DFT-HSE06 predicts that K3Nd3US8 in R-3m (remark: 4f levels left out) has a calculated bandgap energy of 2.59 eV. r2SCAN+rVV10 gives KFePuS3 in P2_1/m a calculated bandgap energy of 0.06 eV. DFT-r2SCAN gives Ca2Mg3Pd in R-3m a calculated bandgap energy of 0.00 eV. DFT-r2SCAN predicts that PtIn3 in Pnma has a calculated bandgap energy of 0.00 eV. DFT-HSE06 gives Ba2PbB6O12 in R-3c a calculated bandgap energy of 5.42 eV. DFT-HSE06 gives C7H11N3O3 in P-1 a calculated bandgap energy of 3.64 eV. DFT-HSE06 predicts that CsRb2PdCl5 in P4/mbm has a calculated bandgap energy of 3.36 eV. DFT-HSE06 gives PrEr3S6 in P2_1/m (remark: 4f levels left out) a calculated bandgap energy of 1.78 eV. DFT-r2SCAN gives Gd10S19 in P4_2/n a calculated bandgap energy of 0.83 eV. DFT-HSE06 gives ScRu2RhC in P4/mmm a calculated bandgap energy of 0.00 eV. DFT-HSE06 gives MgNiCo3O8 in R-3m a calculated bandgap energy of 2.37 eV. DFT-HSE06 predicts that CaAg2HgBr6 in R3 has a calculated bandgap energy of 2.17 eV.